Calculated properties

- HfI6Ti (space group C2/m): r²SCAN+U+rVV10 nearest neighbours (Hf–I) 2.84 Å, nearest neighbours (Ti–I) 2.88 Å